{"compound": "Sr2SiO4", "space_group": "Fddd", "system": "(010) slab, film thickness 12.7 Å", "method": "PBEsol", "E_vac − E_CBM [eV]": 2.34}
{"compound": "HfO2", "space_group": "Pbcn", "system": "(100) slab, film thickness 9.8 Å", "method": "HSE06", "theoretical minimum direct energy gap [eV]": 5.532, "observed": "bulk HfO2 (phase not stated): smallest direct gap = 5.9 eV"}
{"compound": "Co2Pt5Ni5", "space_group": "C2/m", "system": "neutral Co vacancy, 36-atom cell, from the pure elements", "method": "r2SCAN+rVV10", "remark": "doubtful: it includes the strain energy of another functional's geometry", "energy of formation [eV]": 1.60}
{"compound": "Zn4Au2Mg3", "space_group": "C2/m", "system": "(010) slab, film thickness 8.5 Å", "method": "N12", "work function Φ [eV]": 3.80}
{"compound": "orthorhombic BeSiN2", "system": "(100) slab, film thickness 12.4 Å", "method": "LDA", "theoretical energy gap [eV]": 2.50}
{"compound": "Y2FeCo3", "space_group": "P63/mmc", "method": "PBEsol", "S-wave velocity of the polycrystalline material [km/s]": 2.161, "θD^el [K]": 294.7}
{"compound": "Al3W", "space_group": "C2/m", "system": "substitutional Zr impurity at the W site (11-fold site), Zr doping level: 6.25%", "method": "r²SCAN", "lattice parameter a [Å]": 16.37, "length of lattice vector b [Å]": 3.640, "c lattice constant [Å]": 8.303, "⟨dNN⟩ (dopant site, 11-fold coordination) [Å]": 2.820, "ΔV/V (per-atom volumes) [%]": 0.924}
{"compound": "AlInNSb", "space_group": "P3m1", "system": "neutral Al on the In site, supercell of 36 atoms", "method": "r²SCAN", "mean outward relaxation of the nearest neighbours around the defect [Å]": -0.316, "largest atomic shift in the host crystal [Å]": 0.321}
{"compound": "D03 Fe3Ge", "system": "substitutional Ga impurity at the Ge site, 1 in every 8 substituted", "method": "rev-vdW-DF2", "DOS within ~0.4 eV of EF [states/eV per atom]": 0.951, "spin polarization near EF [%]": -12.91, "M_tot per cell [μ_B]": 43.08, "maximum atom-resolved spin moment [μ_B]": 2.533}
{"compound": "Ni7V", "space_group": "Fm-3m", "method": "LDA (VWN)", "DOS within ~0.4 eV of EF [states/eV per atom]": 1.505, "spin polarization near EF [%]": -11.19, "maximum atom-resolved spin moment [μ_B]": 0.364}
{"compound": "Cd2HgSeTe2", "space_group": "P3m1", "method": "r²SCAN", "formation energy [eV per atom]": -0.47}
{"compound": "Zr4CoAg", "space_group": "P4/mmm", "system": "(110) surface, 4.5 Å film", "method": "r²SCAN", "remark": "doubtful: it includes the strain energy of another functional's geometry", "specific surface energy [J m-2]": 1.71}